DFT results

At the r²SCAN level, the V_O+H complex in a-SnZnO with Sn:Zn = 1:2 (charge state +1, H bonded to two Sn atoms (1.84 and 2.15 Å), closest O 2.65 Å away from H) (remark: a learned potential made the glass; this method's wavenumbers just missed their lab check) shows a highest harmonic wavenumber of H of 1393 cm-1 and a Bader charge of H of -0.44 e.